Simulation summary

| Crystal | Space group | Theory | N(E) within ~0.2 eV of E$_F$ [states/eV per atom] | Modulus of rigidity (Hill average) [GPa] | Isotropic Young's modulus in the Voigt–Reuss–Hill (VRH) scheme [GPa] | Energy difference ΔE with respect to the P1 phase [meV/atom] | Hill-averaged Poisson ratio |
|---|---|---|---|---|---|---|---|
| SeO$_2$ | P4$_2$/mnm, no. 136 | r2SCAN+D3(BJ) | 0.035 | 66.18 | 176.7 | 423.1 | 0.335 |